| crystal | space group | system | theory | remark | result |
|---|---|---|---|---|---|
| Ga3Al3Sb2PAs3 | Cm | (010) surface, 6.1 Å film | r²SCAN | - | γ_surf 0.74 J/m^2 |
| Pt4Cd3Al | Fmmm, no. 69 | - | r²SCAN | - | DOS within ~0.4 eV of E_F 0.243 states/eV per atom |
| Au3In2Bi2 | C2/m | - | r2SCAN+D3(BJ)+SOC | - | DOS within ~0.2 eV of E_F 0.357 states/eV per atom |
| chalcopyrite ZnSiSb2 | - | (110)-oriented surface, slab thickness = 6.4 Å | GGA-PBEsol | - | γ_surf 0.63 J/m^2 |
| anti-ThCr2Si2-type La2BiO2 | - | Na-for-La substitution, 1/10 substitution | HSE | - | ΔE_sub 3.96 eV |
| La2ZnO4 | C2/m, no. 12 | - | r2SCAN+D4 | - | formation energy from the elements -3.09 eV atom⁻¹ |
| Sr4Zn2AlSi5 | P-6m2, no. 187 | Hg-for-Zn substitution, 1/6 substitution | OFR2 | doubtful: the cells may differ in a second way, such as a distortion that only some of them made, so their differences needn't come from the stated change | DOS within ~0.4 eV of E_F 0.377 states/eV per atom |
| CoNiZn2 | Fm-3m, no. 225 | (110)-oriented surface, slab thickness = 8.0 Å | PBEsol+DMFT | - | long-time d-shell moment in the paramagnet (maximum over sites) 0.935 μ_B; max. instantaneous d moment 1.486 μ_B; quasiparticle mass enhancement 2.628 |